compound, case, functional, remark, C_Q (e²qQ/h) of ¹⁷O [MHz], quadrupolar asymmetry
amorphous InGaZnO4, "O atom (bonded to 1 In, 1 Ga and 2 Zn; 2.79 Å from the defect) at an O vacancy (charge 0; the missing O was bonded to 2 In and 2 Ga; nearest metals In at 1.6 Å, Ga at 2.0 Å, Ga at 2.4 Å, In at 2.6 Å and Zn at 2.9 Å)", DFT-r2SCAN, such values missed their lab check; a learned potential made the glass, -2.27, 0.73